DFT results

Task: estimate the r2SCAN+U+rVV10 shifted to the HSE06 gap result for triclinic mercury titanium chloride (HgTiCl3) (space group P-1).
Answer: refractive index at 589 nm (at 46° from c) 2.08, refractive index at 589 nm (at 53° from b) 2.16 and refractive index at 589 nm (at 22° from a) 2.36

Task: estimate the r2SCAN shifted to the HSE06 gap result for orthorhombic magnesium technetium oxide (Mg2TcO4) (space group Imm2).
Answer: refractive index at 589 nm (along a) 2.42, refractive index at 589 nm (along b) 1.98 and refractive index at 589 nm (along c) 2.13

Q: What does r2SCAN shifted to the HSE06 gap give for tetragonal Ag2 F2 S1 Se1 Sr2 (space group P4mm)?
A: The refractive index at 589 nm (across c) is 2.48 and the refractive index at 589 nm (along c) is 2.37.

Q: What does r2SCAN shifted to the HSE06 gap give for α-Ca(BH4)2 (space group Fddd)?
A: The refractive index at 589 nm (along a) is 1.62, the refractive index at 589 nm (along b) is 1.65 and the refractive index at 589 nm (along c) is 1.64.

Q: What does r2SCAN shifted to the HSE06 gap+SOC give for hexagonal bismuth tantalum oxide (BiTa7O19) (space group P6322)?
A: The refractive index at 589 nm (across c) is 2.32 and the refractive index at 589 nm (along c) is 2.36.

Task: estimate the r2SCAN+rVV10 shifted to the HSE06 gap result for monoclinic C6H12F6O8S4Sr (space group C2/c).
Answer: refractive index at 589 nm (nearly perpendicular to the ab plane) 1.56, refractive index at 589 nm (along b) 1.57 and refractive index at 589 nm (at 5° from a) 1.60

Q: What does r2SCAN shifted to the HSE06 gap give for rhombohedral At1 B12 H12 Rb3 (space group R-3m)?
A: The refractive index at 589 nm (across c) is 1.82 and the refractive index at 589 nm (along c) is 1.81.

Task: estimate the r2SCAN+rVV10 shifted to the HSE06 gap result for tetragonal Ag1 In1 Se4 Si1 (space group I-4).
Answer: refractive index at 589 nm (across c) 2.92 and refractive index at 589 nm (along c) 2.88

Q: What does r2SCAN shifted to the HSE06 gap give for Li3ScP2 (space group P-3m1)?
A: The refractive index at 589 nm (across c) is 4.34 and the refractive index at 589 nm (along c) is 3.85.

Q: What does r2SCAN shifted to the HSE06 gap give for rhombohedral cerium zirconium nitride (CeZr2N4) (space group R-3m)?
A: The refractive index at 589 nm (across c) is 3.30 and the refractive index at 589 nm (along c) is 3.14.

Task: estimate the r2SCAN+U+rVV10 shifted to the HSE06 gap result for hexagonal thallium chromium chloride (Tl3Cr2Cl9) (space group P63/mmc).
Answer: refractive index at 589 nm (across c) 2.10 and refractive index at 589 nm (along c) 2.13

Task: estimate the r2SCAN shifted to the HSE06 gap+SOC result for monoclinic At1 H2 K1 (space group P21/m).
Answer: refractive index at 589 nm (nearly perpendicular to the ab plane) 1.74, refractive index at 589 nm (at 9° from a) 1.78 and refractive index at 589 nm (along b) 1.80

Task: estimate the r2SCAN+rVV10 shifted to the HSE06 gap result for orthorhombic rubidium potassium gallium arsenide (RbK2GaAs2) (space group Ibam).
Answer: refractive index at 589 nm (along a) 3.22, refractive index at 589 nm (along b) 3.60 and refractive index at 589 nm (along c) 3.24

Q: What does r2SCAN shifted to the HSE06 gap give for CaTaBO5 (space group C2/c)?
A: The refractive index at 589 nm (at 16° from a) is 1.98, the refractive index at 589 nm (along b) is 2.01 and the refractive index at 589 nm (at 41° from c) is 2.02.

Q: What does r2SCAN shifted to the HSE06 gap give for Na2ScInS4 (space group P2/m)?
A: The refractive index at 589 nm (nearly perpendicular to the ab plane) is 2.35, the refractive index at 589 nm (along b) is 2.58 and the refractive index at 589 nm (at 5° from a) is 2.59.

Task: estimate the r2SCAN+rVV10 shifted to the HSE06 gap result for C24H16HgMn2N4S6Sb2 (space group P-1).
Answer: refractive index at 589 nm (at 39° from a) 2.19, refractive index at 589 nm (at 50° from c) 2.37 and refractive index at 589 nm (at 40° from c) 2.55

Task: estimate the r2SCAN+rVV10 shifted to the HSE06 gap result for C30H22N6 (space group P-1).
Answer: refractive index at 589 nm (at 14° from a) 1.64, refractive index at 589 nm (nearly perpendicular to the ac plane) 1.94 and refractive index at 589 nm (at 27° from c) 2.04

Q: What does r2SCAN+rVV10 shifted to the HSE06 gap give for tetragonal ordered Mg0.25Hg0.75Se (space group I-42m)?
A: The refractive index at 589 nm (across c) is 2.96 and the refractive index at 589 nm (along c) is 2.95.

Q: What does r2SCAN+rVV10 shifted to the HSE06 gap give for orthorhombic Br2 Cl1 F1 K4 (space group Imma)?
A: The refractive index at 589 nm (along a) is 1.58, the refractive index at 589 nm (along b) is 1.59 and the refractive index at 589 nm (along c) is 1.59.

Task: estimate the r2SCAN+U shifted to the HSE06 gap result for KCaUBr6 (space group P-31c).
Answer: refractive index at 589 nm (across c) 1.78 and refractive index at 589 nm (along c) 1.75

Q: What does r2SCAN shifted to the HSE06 gap give for MgScGaS4 (space group Pnma)?
A: The refractive index at 589 nm (along a) is 2.41, the refractive index at 589 nm (along b) is 2.48 and the refractive index at 589 nm (along c) is 2.53.

Q: What does r2SCAN+rVV10 shifted to the HSE06 gap give for hexagonal cesium potassium gold phosphide (Cs2K3AuP2) (space group P63/mmc)?
A: The refractive index at 589 nm (across c) is 2.49 and the refractive index at 589 nm (along c) is 3.07.

Q: What does r2SCAN+rVV10 shifted to the HSE06 gap give for trigonal Hg1 I1 In1 S1 (space group P3m1)?
A: The refractive index at 589 nm (across c) is 2.71 and the refractive index at 589 nm (along c) is 3.15.

Q: What does r2SCAN+rVV10 shifted to the HSE06 gap give for C15H11NO3S (space group P-1)?
A: The refractive index at 589 nm (at 51° from a) is 1.71, the refractive index at 589 nm (at 25° from b) is 1.93 and the refractive index at 589 nm (at 26° from c) is 1.97.